Calculated properties

Q: What does rev-vdW-DF2 give for the CCHCHCCCO/Ir(211) adsorption system?
A: The smallest bond length between C of the adsorbate and Ir of the surface is 1.98 angstrom, the longest intra-adsorbate C-C bond length is 1.47 angstrom, the longest C–H bond in the adsorbed species is 1.10 angstrom and the r(C–O) within the adsorbate is 1.19 angstrom.